Computed values

Task: estimate the DFT-LDA result for Sr2TiRuO6 (P4/mmm) (at 4.5 GPa).
Answer: net spin moment 0.05 μ_B/atom

Q: What does revPBE+SOC give for MgO6Sr2W (I4/m) (biaxially strained by -1% in the (001) plane)?
A: The strain energy per atom is 1.684 meV atom⁻¹ and the average in-plane stress (tensile positive) is -2.102 GPa.

Q: What does PET-OMAD-S (machine-learned potential) give for ordered ZrGe0.5Si0.5O4 (Pmmm)?
A: The mean atomic volume is 10.9 Å^3/atom.

Q: What does r2SCAN+rVV10 give for B2NSb (P-6m2)?
A: The mean atomic volume is 15.6 Å^3/atom.

Q: What does WC give for GaInO3 (R3c) (+3% biaxial (0001) strain at constant perpendicular cell length)?
A: The average electron effective mass is 0.13 m₀.

Task: estimate the GGA-PBEsol result for MoPb2 (P6222).
Answer: ΔEf 0.67 eV/atom

Task: estimate the GGA-PBEsol result for Cs3GaO3 (C2/m).
Answer: density ρ 5.397 g/cm^3, mean nearest-neighbour (NN) spacing 2.309 Å, length of lattice vector a 7.628 Å, unit cell dimension b 12.00 Å, lattice constant c 7.206 Å and β angle of the conventional unit cell 105.5 degrees

Q: What does PET-OMat-S (machine-learned potential) give for ordered Mg0.5Cd1.5CuO3 (P3m1) (biaxially strained by +1.6% in the (0001) plane)?
A: The strain energy per atom is 2.549 meV atom⁻¹ and the average in-plane stress (tensile positive) is 1.818 GPa.

Q: What does GGA-PBE give for ordered Ge0.3Si0.7 (R3m)?
A: The ΔEf is 0.02 eV/atom.

Task: estimate the PW91 result for LaO2STi (P4/mmm).
Answer: near-Fermi-level density of states (DOS, window half-width ≈ 0.2 eV) 0.408 states/eV per atom

Task: estimate the HSE06@PBE result for CO2 (P6222).
Answer: calculated minimum direct band gap 8.803 eV

Q: What does PET-MAD-S 1.6 (machine-learned potential) give for Ti3W4 (Fmmm) (+1.6% uniaxial strain along [001])?
A: The strain energy per atom is 2.534 meV atom⁻¹ and the uniaxial stress σ (positive in tension) is 3.073 GPa.

Task: estimate the MACE-MPA-0 (machine-learned potential) result for O5VW (Pmn21) (remark: without LO-TO splitting).
Answer: maximum zone-center phonon frequency (no LO-TO splitting) 821 cm⁻¹

Task: estimate the r²SCAN result for Pt3Si4Ti (Pm) (biaxially strained by -0.75% in the (001) plane).
Answer: mean atomic volume 15.2 Å^3/atom

Task: estimate the GFN1-xTB (tight binding) result for CTi2 (Fd-3m).
Answer: shear modulus (VRH average) 79.07 GPa, VRH Young's modulus 210.3 GPa, C11 303.0 GPa, C12 157.6 GPa and C44 83.63 GPa

Q: What does GFN1-xTB (tight binding) give for ordered AlP0.5As0.5 (P3m1)?
A: The bulk modulus K is 68 GPa.

Task: estimate the rev-vdW-DF2 result for a sheet of ReMoS2Se2.
Answer: calculated band gap Eg 0.00 eV

Task: estimate the PET-OMat-S (machine-learned potential) result for BiPt (P63/mmc) (fixed MnBi cell) (remark: without LO-TO splitting).
Answer: maximum zone-center phonon frequency (no LO-TO splitting) 146 cm⁻¹

Q: What does PET-MAD-S 1.6 (machine-learned potential) give for GaInO5Sn (P2/m) (biaxially strained by -4.5% in the (001) plane)?
A: The strain energy per atom is 43.72 meV atom⁻¹ and the average in-plane stress (tensile positive) is -11.87 GPa.

Task: estimate the PET-OMat-S (machine-learned potential) result for CdPbSe2 (P3m1).
Answer: C11 43.14 GPa, C12 24.85 GPa, C13 27.11 GPa, C33 49.65 GPa and C44 -3.83 GPa

Task: estimate the GGA-PBEsol result for AuHgP2Pb (Cm) (-2.4% [001] uniaxial strain).
Answer: maximum first-shell Pb–neighbour separation r_max 3.713 Å and average lateral strain 0.849 %

Q: What does GGA-PBE give for TlCrS2 (R-3m) (remark: not the ground state)?
A: The largest atomic spin magnetic moment is 2.549 μB.

Q: What does GGA-PBEsol give for Ge2PbSi (P3m1)?
A: The density ρ is 6.077 g/cm^3, the mean nearest-neighbour (NN) spacing is 2.492 Å, the length of lattice vector a is 4.163 Å, the lattice constant c is 13.86 Å and the average Pb-site bond length (4 nearest neighbors) is 2.653 Å.

Task: estimate the DFT-LDA result for ordered Mg0.25Cd0.25Zn0.5O (Pmm2) (biaxially strained by -1% in the (100) plane).
Answer: length of lattice vector a 3.298 Å, unit cell dimension b 6.530 Å, lattice constant c 4.553 Å, density ρ 5.614 g/cm^3, mean nearest-neighbour (NN) spacing 1.967 Å and shortest O–neighbor distance in the first coordination shell 1.936 Å